Simulation summary

With TASK, we obtain for N on O's site with added H near the interface of amorphous Al2O3 on β-Ga2O3(-201) (5.9 Å into the β-Ga2O3 from interface 1) (remark: one site in one model; its depth differs with its charge; the same calculation in HSE06 missed its lab check) a thermodynamic transition level ε(+1/0) relative to the β-Ga2O3 VBM of 0.53 eV.